Sc2Mn2Ni15 (space group R-3m) by DFT-r2SCAN => saturation magnetization 0.75 T, spin polarisation at the Fermi level -65 %
Ca2ScPt3Ge4 (space group P-4m2) by DFT-r2SCAN => volume 19.6 A^3/atom